Calculated properties

Task: estimate the PET-OMat-S (machine-learned potential) result for L12 LaTl3.
Answer: ΔHf -0.38 eV/atom
In the lab, LaTl3 (Pm-3m) shows a formation enthalpy of -43.27 kcal/mol, or -0.4691 eV/atom (AuCu3 type, 298 K, DTA).

Task: estimate the DFT (r2SCAN) result for Pb3HfTi2O9 [P4/mmm, tetragonal].
Answer: ΔHf -2.57 eV/atom

Task: estimate the DFT (PBE) result for ordered W0.75Mo0.25Se3 [P4/mmm, tetragonal].
Answer: ΔHf 0.20 eV/atom

Task: estimate the DFT (PBEsol) result for Au2CuSn [P-6m2, hexagonal].
Answer: ΔHf 0.04 eV/atom

Q: What does MACE-MPA-0 (machine-learned potential) give for TiNb2MoCo8 [P-4m2, tetragonal]?
A: The ΔHf is -0.14 eV/atom.

Q: What does DFT (PBE) give for GaSn [Imm2, orthorhombic]?
A: The ΔHf is 0.07 eV/atom.

Q: What does DFT (PBE) give for 2H-BaMnO3 [P63/mmc] (spins ferromagnetic)?
A: The ΔHf is -2.28 eV/atom.

Task: estimate the DFT (PBE) result for NiCu3 [Fm-3m, cubic].
Answer: ΔHf 0.05 eV/atom

Task: estimate the DFT-LDA result for ScRh6C2Te2 [Pm] (remark: doubtful: it includes the strain energy of another functional's geometry).
Answer: ΔHf 0.01 eV/atom

Task: estimate the DFT (r2SCAN) result for wurtzite SiC (started as wurtzite).
Answer: ΔHf -0.36 eV/atom
As measured, SiC (β, cubic, F-43m) has a formation enthalpy of -65.3 kJ/mol (298 K).

Q: What does PET-OMat-S (machine-learned potential) give for TiSn2Se6 [P-3m1, trigonal] (remark: doubtful: it includes the strain energy of another functional's geometry)?
A: The ΔHf is -0.55 eV/atom.

Task: estimate the DFT (r2SCAN) result for MnCoPt3Ni3 [P4mm, tetragonal] (remark: doubtful: it includes the strain energy of another functional's geometry).
Answer: ΔHf -0.20 eV/atom